At the AM05 level, a (010) film of Y2Ni2Sn (about 11 Å thick) shows a density of states within about 0.2 eV of the Fermi level of 0.731 states/eV per atom. At the SG4 level, the (110) surface of hafnium titanium aluminum nitride (HfTi₂AlN) (space group Cmcm) (t_film = 6.0 Å) shows a density of states within about 0.2 eV of the Fermi level of 1.214 states/eV per atom. At the mBEEF level, the (100) surface of Hf-Ta-Au compound HfTaAu (space group P4/nmm) (t_film = 5.1 Å) shows a density of states within about 0.2 eV of the Fermi level of 1.037 states/eV per atom. According to DFT (PBEsol), InGa₄AsSb₄ (space group R3m) has a density of states within about 0.2 eV of the Fermi level of 0.045 states/eV per atom, a shear modulus (Hill average) of 28.18 GPa, a Young's modulus (Hill average) of 71.46 GPa, an elastic constant C11 of 91.16 GPa, an elastic constant C12 of 32.92 GPa and an elastic constant C13 of 27.42 GPa. At the SCAN+rVV10 level, the (11-20) surface of cobalt nickel indium antimonide (CoNi₂InSb) (space group P-6m2) (t_film = 6.2 Å) shows a density of states within about 0.2 eV of the Fermi level of 0.820 states/eV per atom. According to DFT (r2SCAN), a (100) slab of yttrium iridium silicide (Y₂IrSi₂) (film thickness ~13 Å, plane indexed on the ordered lattice, Lu replacing the outermost Y atoms) has a density of states within about 0.2 eV of the Fermi level of 0.556 states/eV per atom. According to DFT (r2SCAN), the (110) surface of Mg-Ag-Cu compound MgAg₂Cu (space group Fm-3m) (t_film = 6.7 Å) (remark: doubtful) has a density of states within about 0.2 eV of the Fermi level of 0.386 states/eV per atom. At the DFT (LDA) level, GeSi₃C (space group R-3m) shows a density of states within about 0.2 eV of the Fermi level of 0.047 states/eV per atom. According to r²SCAN+D3(BJ)+SOC, the (110) surface of calcium palladium antimonide (Ca₂Pd₆Sb) (space group C2/m) (t_film = 9.7 Å) has a density of states within about 0.2 eV of the Fermi level of 0.461 states/eV per atom. At the hybrid DFT (HSE06) level, Ga₃Al₂N₃P₂ (space group R3m) shows a density of states within about 0.2 eV of the Fermi level of 0.036 states/eV per atom. According to mBEEF, the (001) surface of Y2ZrAs3 (space group I4/mmm) (16.8 Å film) has a density of states within about 0.2 eV of the Fermi level of 0.320 states/eV per atom. According to BEEF-vdW, the (010) surface of magnesium nickel phosphide (MgNi₅P₂) (space group Immm) (t_film = 9.6 Å) has a density of states within about 0.2 eV of the Fermi level of 0.528 states/eV per atom.